{"formula": "rock-salt NaCl", "sg": "Fm-3m", "case": "+0.8% biaxial strain in the (110) plane", "xc": "G0W0+BSE", "binding energy Eb of the lowest-energy direct exciton [eV]": 0.855, "lowest optically allowed excitonic transition energy [eV]": 7.176, "refractive index at λ = 589 nm from the Bethe–Salpeter equation": 1.664, "experiment": "unstrained NaCl (Fm-3m): exciton binding energy = 900 meV (Frenkel exciton), refractive index = 1.52 (IR window material)"}